Calculated properties

formula & symmetry & theory & remark & result \\
\hline
ordered W0.5Mo0.5S1.75Se0.25 & Pm, no. 6 & WC & doubtful: it includes the strain energy of another functional's geometry & energy of formation -1.05 eV per atom \\
Hf2ZrVO8 & Pmm2, no. 25 & PBE+U & - & largest spin moment on one atom 1.074 μB \\